According to optB88-vdW//rev-vdW-DF2, HCOOH(ads) → CHOH(ads) + O(ads) on Mo(321) at a PhEt precoverage of 1.2 nm⁻² (1.67 nm² cell, PhEt: ethylbenzene) (remark: the same calculation in rev-vdW-DF2 missed its lab check on clean surfaces' barriers) has an activation barrier relative to the adsorbed reactant of 0.32 eV and a reverse activation energy relative to the separately adsorbed products of 1.52 eV.

According to rev-vdW-DF2, the reaction Ru(CH3)Cp(CO)2* → RuCp(CO)2* + CH3* on Ru(0001) precovered with 7.5 NH per nm² (A = 1.59 nm²) (remark: this method missed its lab check on clean surfaces' barriers; the layer has a lower arrangement that the search missed) has an activation barrier relative to the adsorbed reactant of 1.02 eV, an E_a,app (from the gas-phase reactant) of -1.15 eV and a difference in gas-referenced transition-state energy between the covered and clean surfaces (covered − clean) of 1.24 eV.

According to rev-vdW-DF2, Rh(CH2CHCH2)(CO)2(a) → Rh(CH2CHCH)(CO)2(a) + H(a) on the Rh(211) surface with a preadsorbed oxygen density of 7.5 atoms/nm² (A = 1.07 nm²) (remark: this method missed its lab check on clean surfaces' barriers; the layer rearranges into a higher form than its reference, and a lower one may exist) has an activation barrier relative to the adsorbed reactant of 0.58 eV and an E_a,app (from the gas-phase reactant) of -1.87 eV.